First-principles data

Cadmium on the gallium site (next to 4 P) in In5Ga2P6As (R3m) (site fraction 1/6) was studied in r²SCAN, where its lattice parameter a equals 4.114 Å, its unit-cell edge length c equals 70.88 Å, its mean distance between the dopant and its 4 nearest neighbours equals 2.593 Å and its relative change in volume per atom equals 0.777 %. Within PBEsol, titanium on the manganese site in L12 MnPt3 (Pm-3m) (site fraction 1/8) is found to have a lattice parameter a of 3.875 Å, a mean distance between the dopant and its 12 nearest neighbours of 2.732 Å and a relative change in volume per atom of 0.236 %. Platinum on the indium site in zinc blende InN (site fraction 1/27) was studied in r²SCAN, where its lattice parameter a equals 4.996 Å. Oxygen on the nitrogen site (site 2 of 2) in Al8C3N4 (R-3m) (site fraction 1/12) was studied in r²SCAN, where its lattice parameter a equals 3.216 Å, its unit-cell edge length c equals 55.37 Å, its mean distance between the dopant and its 4 nearest neighbours equals 2.012 Å and its relative change in volume per atom equals 0.194 %. Mg2La2Sb2N (I4/mmm) was studied in r²SCAN, where its lattice parameter a equals 4.579 Å, its unit-cell edge length c equals 16.13 Å, its volumetric mass density equals 5.733 g/cm3, its mean nearest-neighbor separation equals 2.575 Å and its shortest interatomic distance d_min equals 2.290 Å. ordered InP0.75As0.25 (R3m) was studied in HSE06, where its lattice parameter a equals 4.208 Å, its unit-cell edge length c equals 41.26 Å, its volumetric mass density equals 4.937 g/cm3, its mean nearest-neighbor separation equals 2.565 Å and its shortest interatomic distance d_min equals 2.555 Å. Germanium on the aluminum site in PtPdAgAl (P4mm) (site fraction 1/8) was studied in r²SCAN, where its lattice parameter a equals 2.901 Å, its unit-cell edge length c equals 7.217 Å, its mean distance between the dopant and its 12 nearest neighbours equals 2.691 Å and its relative change in volume per atom equals 0.382 %. Hf4PdGa (P4/mcc) was studied in r²SCAN, where its lattice parameter a equals 6.645 Å and its unit-cell edge length c equals 5.320 Å. A (101) thin film of YNi2Cu4 (approximately 8 Å thick, indexed in the unit cell of the ordered structure) was studied in PBEsol, where its lattice parameter a equals 6.191 Å, its length of lattice vector b equals 7.821 Å, its mean nearest-neighbor separation equals 2.404 Å and its out-of-plane distance between the outermost atoms equals 6.025 Å. Hafnium on the niobium site in CrTi2NbN4 (P2/m) (site fraction 1/4) was studied in r²SCAN, where its lattice parameter a equals 5.206 Å, its length of lattice vector b equals 3.033 Å, its unit-cell edge length c equals 5.258 Å, its mean distance between the dopant and its 6 nearest neighbours equals 2.171 Å and its relative change in volume per atom equals 0.809 %. Gallium on the silicon site in Pt3Pd3Ge2Si (P-6) (25% Ga doping) was studied in r²SCAN, where its lattice parameter a equals 6.535 Å, its unit-cell edge length c equals 3.685 Å, its mean distance between the dopant and its 9 nearest neighbours equals 2.611 Å and its relative change in volume per atom equals 0.358 %. Within r²SCAN, a 2D sheet of HfSn2S3Se3 is found to have a lattice parameter a of 3.742 Å, a length of lattice vector b of 19.54 Å and an out-of-plane distance between the outermost atoms of 3.113 Å.